Calculated properties

crystal  symmetry  functional  bulk modulus B [GPa]
Mg4CoFe10O20  C2/c  r²SCAN+U  182